DFT results

orthorhombic V2MoWS8 (Pmm2); r²SCAN+rVV10 (remark: doubtful: it includes the strain energy of another functional's geometry); heat of formation: -1.03 eV atom⁻¹
tetragonal BaMgBiF (P4/nmm); HSE06; heat of formation: -2.03 eV atom⁻¹
tetragonal CuGaSb (I4mm); LDA (remark: doubtful: it includes the strain energy of another functional's geometry); heat of formation: 0.23 eV atom⁻¹
tetragonal PdCu4 (P4_2/m); PBEsol; heat of formation: -0.07 eV atom⁻¹
SnCdSeTe (R3m); rVV10; heat of formation: -0.37 eV atom⁻¹
monoclinic Zn6S5Te (C2); PET-OMat-S+D3(BJ) (machine-learned potential); heat of formation: -0.77 eV atom⁻¹
Y3CuAg2Mg3 (P-62m); r²SCAN; heat of formation: -0.28 eV atom⁻¹
rhombohedral TlBiCl6 (R-3m); PET-OMat-S (machine-learned potential); heat of formation: -0.83 eV atom⁻¹
HfTi5Sn2O (Cm); SOGGA (remark: doubtful: it includes the strain energy of another functional's geometry); heat of formation: -0.95 eV atom⁻¹
Ba2ErNbO6 (Fm-3m); PBEsol; heat of formation: -3.16 eV atom⁻¹
SrTiV2O8 (P-3m1), started as P-3m1; r²SCAN; heat of formation: -2.98 eV atom⁻¹
hexagonal ScPd6Ge2 (P-62m); PBEsol; heat of formation: -0.60 eV atom⁻¹
vacancy-ordered double perovskite Cs2SnCl6; PBEsol; heat of formation: -1.62 eV atom⁻¹
rhombohedral Cd2HgZn2Te5 (R3m), R3m order with 10% unlike pairs; r²SCAN; heat of formation: -0.47 eV atom⁻¹
tetragonal LaCoZn6 (P4/mmm); HSE06 (remark: not the ground state); heat of formation: -0.17 eV atom⁻¹
trigonal LuGeTeO6 (P312); MACE-MPA-0 (machine-learned potential); heat of formation: -2.07 eV atom⁻¹
cubic TiIrCoRu (F-43m); r²SCAN+rVV10 (remark: doubtful: it includes the strain energy of another functional's geometry); heat of formation: -0.19 eV atom⁻¹
tetragonal Sr2SiPtO6 (I4/m); N12; heat of formation: -2.05 eV atom⁻¹
hexagonal Cs2AgCuTe2 (P-6m2); mBEEF; heat of formation: -0.74 eV atom⁻¹
TiTa2Se4 (C2/m); SCAN (remark: doubtful: it includes the strain energy of another functional's geometry); heat of formation: -0.95 eV atom⁻¹
monoclinic Be2ZnSe3 (Cc); LDA (remark: doubtful: it includes the strain energy of another functional's geometry); heat of formation: -0.75 eV atom⁻¹
NaCuNiSe2 (Cm); SOGGA11 (remark: doubtful: it includes the strain energy of another functional's geometry); heat of formation: -0.43 eV atom⁻¹
tetragonal PtGe4S3Te2 (I4mm); rSCAN (remark: doubtful: it includes the strain energy of another functional's geometry); heat of formation: 0.01 eV atom⁻¹
tetragonal MgPd2Ag (P4/mmm); RPA@r²SCAN; heat of formation: -0.47 eV atom⁻¹